DFT results

Formula & System & Method & Remark & Result \\
\hline
CH$_2$OH adsorbate on the aluminum-terminated (001) face of θ-CuAl$_2$ & - & rev-vdW-DF2 & - & smallest bond length between C of the adsorbate and Al of the surface 2.06 angstrom; smallest bond length between O of the adsorbate and Al of the surface 1.97 angstrom; intra-adsorbate C–H bond length 1.10 angstrom; intra-adsorbate C–O bond length 1.52 angstrom; intra-adsorbate O–H bond length 0.98 angstrom \\
CF$_3$ on clean NiAl(110) & coverage 1.08 per nm², intact & vdW-DF2 & at best metastable, as a reacted form is lower in r2SCAN+rVV10 & shortest C_ads–Al_surf bond distance 2.09 angstrom \\
CH3C(CH2)C(CH2)CH2 adsorbed on Al-terminated RuAl(100) & - & rev-vdW-DF2 & - & smallest bond length between C of the adsorbate and Al of the surface 2.03 angstrom; longest C-C bond length in the adsorbate 1.54 angstrom \\
CH$_3$CCH$_3$ adsorbed on the Al-terminated (110) surface of γ-TiAl & - & rev-vdW-DF2 & - & smallest bond length between C of the adsorbate and Al of the surface 2.03 angstrom; longest C-H bond length in the adsorbate 1.11 angstrom; r(C–C) within the adsorbate 1.54 angstrom \\
CH$_3$CHC(ads) on Al$_3$Ta(110) with Al termination & - & rev-vdW-DF2 & - & smallest bond length between C of the adsorbate and Al of the surface 1.95 angstrom; smallest bond length between C of the adsorbate and Ta of the surface 2.24 angstrom; longest C-C bond length in the adsorbate 1.50 angstrom; longest C-H bond length in the adsorbate 1.11 angstrom \\
CH$_2$CHCHC(ads) on Al$_3$Ti(110) with Al termination & - & rev-vdW-DF2 & - & smallest bond length between C of the adsorbate and Al of the surface 1.93 angstrom; smallest bond length between C of the adsorbate and Ti of the surface 2.21 angstrom; longest C-C bond length in the adsorbate 1.43 angstrom; longest C-H bond length in the adsorbate 1.10 angstrom \\
CH_ad on the Al$_3$Sc(111) facet terminated by both Al and Sc and already bearing N adatoms at an areal density of 14.6 nm⁻² & 1.16 nm² cell & rev-vdW-DF2 & the surface itself rearranges; the layer rearranges into a lower form than its reference; the layer has a lower arrangement that the search missed; may include a further rebuilding of the surface & smallest bond length between C of the adsorbate and Al of the surface 1.87 angstrom; smallest bond length between C of the adsorbate and Sc of the surface 2.21 angstrom; intra-adsorbate C–H bond length 1.09 angstrom \\